First-principles data

At the r²SCAN level, Y4CO3 [P2/c] shows a plasma frequency of 4.81 eV, a rms Fermi velocity of 7.06 ×10⁵ m/s, a resistivity times mean free path of 15.8 ×10⁻¹⁶ Ω m², a lowest plasma frequency of 4.25 eV, a highest plasma frequency of 5.23 eV and a resistivity times mean free path along best axis of 13.9 ×10⁻¹⁶ Ω m². According to r²SCAN+rVV10, La6Bi3Sb2Te [C2/m] has a plasma frequency of 2.59 eV, a rms Fermi velocity of 6.18 ×10⁵ m/s, a resistivity times mean free path of 46.7 ×10⁻¹⁶ Ω m², a lowest plasma frequency of 2.27 eV, a highest plasma frequency of 2.80 eV and a resistivity times mean free path along best axis of 41.2 ×10⁻¹⁶ Ω m². According to r²SCAN, Y4RuAu [#15] has a plasma frequency of 2.17 eV, a rms Fermi velocity of 2.33 ×10⁵ m/s, a resistivity times mean free path of 26.2 ×10⁻¹⁶ Ω m², a lowest plasma frequency of 2.01 eV, a highest plasma frequency of 2.40 eV and a resistivity times mean free path along best axis of 21.3 ×10⁻¹⁶ Ω m². According to r²SCAN+rVV10, La6P5Se [C2/m] has a plasma frequency of 2.90 eV, a rms Fermi velocity of 6.64 ×10⁵ m/s, a resistivity times mean free path of 39.2 ×10⁻¹⁶ Ω m², a lowest plasma frequency of 2.79 eV, a highest plasma frequency of 2.99 eV and a resistivity times mean free path along best axis of 36.3 ×10⁻¹⁶ Ω m². According to r²SCAN, YRe4Si2 [#136] has a plasma frequency of 3.71 eV, a rms Fermi velocity of 4.22 ×10⁵ m/s, a resistivity times mean free path of 15.9 ×10⁻¹⁶ Ω m², a lowest plasma frequency of 3.10 eV, a highest plasma frequency of 4.71 eV and a resistivity times mean free path along best axis of 10.6 ×10⁻¹⁶ Ω m². According to r²SCAN, TaCoRuIr [#47] has a plasma frequency of 4.59 eV, a rms Fermi velocity of 4.22 ×10⁵ m/s, a resistivity times mean free path of 10.5 ×10⁻¹⁶ Ω m², a lowest plasma frequency of 3.33 eV, a highest plasma frequency of 5.37 eV and a resistivity times mean free path along best axis of 7.68 ×10⁻¹⁶ Ω m². According to r²SCAN, Y2Pd5Pt [#55] has a plasma frequency of 4.41 eV, a rms Fermi velocity of 4.99 ×10⁵ m/s, a resistivity times mean free path of 15.2 ×10⁻¹⁶ Ω m², a lowest plasma frequency of 4.17 eV, a highest plasma frequency of 4.57 eV and a resistivity times mean free path along best axis of 14.0 ×10⁻¹⁶ Ω m². At the r²SCAN level, ScZrTiIn [#129] shows a plasma frequency of 1.73 eV, a rms Fermi velocity of 1.69 ×10⁵ m/s, a resistivity times mean free path of 30.1 ×10⁻¹⁶ Ω m², a lowest plasma frequency of 1.68 eV, a highest plasma frequency of 1.81 eV and a resistivity times mean free path along best axis of 27.2 ×10⁻¹⁶ Ω m². At the r²SCAN+rVV10 level, AgSnP2Se6 [#5] shows a plasma frequency of 1.73 eV, a rms Fermi velocity of 2.71 ×10⁵ m/s, a resistivity times mean free path of 47.2 ×10⁻¹⁶ Ω m², a lowest plasma frequency of 1.26 eV, a highest plasma frequency of 1.97 eV and a resistivity times mean free path along best axis of 38.6 ×10⁻¹⁶ Ω m². According to r²SCAN, YPd7 [#225] has a plasma frequency of 4.32 eV, a rms Fermi velocity of 3.57 ×10⁵ m/s and a resistivity times mean free path of 11.6 ×10⁻¹⁶ Ω m². At the r²SCAN+rVV10 level, Cr2ZrTe4 [#12] shows a plasma frequency of 2.56 eV, a rms Fermi velocity of 4.24 ×10⁵ m/s, a resistivity times mean free path of 34.0 ×10⁻¹⁶ Ω m², a lowest plasma frequency of 1.17 eV, a highest plasma frequency of 3.26 eV and a resistivity times mean free path along best axis of 21.2 ×10⁻¹⁶ Ω m². According to r²SCAN, TmPd2Si [#62] has a plasma frequency of 2.54 eV, a rms Fermi velocity of 3.72 ×10⁵ m/s, a resistivity times mean free path of 30.5 ×10⁻¹⁶ Ω m², a lowest plasma frequency of 2.07 eV, a highest plasma frequency of 3.13 eV and a resistivity times mean free path along best axis of 20.6 ×10⁻¹⁶ Ω m².